First-principles data

SevenNet-0+D3(BJ) (machine-learned potential) predicts that Au2S [Pn-3m] (at 1.5 GPa) has a lowest q = 0 optical phonon frequency ν_opt (minus sign if imaginary) of 16.17 cm⁻¹.